At the r2SCAN level, ordered Zr₀.₅Ti₁.₅SnC (space group P3m1) shows a width of the spectral range with hyperbolic behavior of 0.00 eV, a C* (CIE L*C*h) of 1, a CIELAB L* of 75, an a* of -1, a b* (yellowness/blueness) of 0.00 and a minimum plasma energy over polarizations of 2.60 eV.
According to r2SCAN+rVV10, CsLiHf2S5 (space group Cm) has a D_calc of 4.40 g/cm³, a formation energy ΔEcp relative to the most competing phases of 16 meV per atom and a cohesive energy of the solid of 5.22 eV atom⁻¹.
According to r2SCAN, LaBiO2Cl2 (space group P4mm) has an electronic dielectric permittivity εel (r2SCAN meta-GGA) of 4.82.
At the r2SCAN+rVV10 level, Zn2GaPS2 (space group Imm2) shows an electron density-of-states effective mass of 0.18 m_0, a lightest principal electron mass of 0.17 m_0, an electron effective mass in the heaviest direction of 0.20 m_0, a splitting between the lowest and next conduction bands at the conduction band minimum of 1.05 eV, a valence-band DOS effective mass of 1.01 m_0 and an effective hole mass mh* along the direction of smallest mass of 0.27 m_0.
At the PBEsol level, AlPtLi₂ (space group F4̄3m) shows a ρ(300 K) of 7.1 micro-ohm cm.
At the PBEsol level, ZnRh₃MgLi (space group P6̄) shows a square-wire resistivity ρ (w = 8 nm, T = 300 K) of 24.3 micro-ohm cm.
According to r2SCAN, W₂Tl₂O₇ (space group Amm2) has an electronic part of the relative permittivity (εel) of 5.40.
At the r2SCAN level, RuMn₃N (space group Pm3̄m) shows a D_calc of 7.71 g/cm³, a formation energy ΔEcp relative to the most competing phases of 52 meV per atom, a cohesive energy of the solid of 4.46 eV atom⁻¹ and an electronic DOS g(EF) of 0.48 per eV per atom.